Compound & Space group & Case & Method & Remark & Result \\
\hline
C$_6$H$_8$N$_{10}$O$_{10}$ & P-1 & +1.6% biaxial strain in the (010) plane & B3PW91 & - & computed band gap 3.91 eV \\
TiRu$_3$Al$_5$ & Imm2 & - & SCAN & - & density of states within about 0.2 eV of the Fermi level 0.408 states/eV per atom \\
Ga$_2$AlN$_2$P & Imm2 & +1% biaxial strain in the (010) plane & r²SCAN & - & lattice constant a 3.429 Å; lattice constant b 10.08 Å; lattice constant c 4.841 Å; density 4.472 g/cm³; mean distance to the nearest neighbour 1.994 Å; shortest distance from Ga to its first shell of neighbours 1.977 Å \\
Sn$_3$Te$_4$ & C2/m & - & vdW-DF2 & doubtful: it relaxed to a cell whose proportions differ from the given one's by over 8% & formation energy -0.22 eV/atom \\
Ti$_2$FeIr$_2$CuGa$_2$ & I222 & - & PET-OMat-S (machine-learned potential) & - & transverse speed of sound in a polycrystal 2.366 km/s; elastic Debye temperature 329.3 K \\
CoPd$_2$Ni$_4$ & R3m & - & EAM (force field) & - & elastic constant C44 51.21 GPa; Poisson's ratio (Hill average) 0.333; longitudinal speed of sound in a polycrystal 4.859 km/s; transverse speed of sound in a polycrystal 2.432 km/s; elastic Debye temperature 351.8 K \\
Ba$_2$PtNiSb$_2$ & P-6m2 & - & GAM & - & formation energy -0.50 eV/atom \\
BaAg$_2$CuF$_8$ & I-4 & at 10 GPa & r²SCAN & - & volume 12.4 Å³/atom \\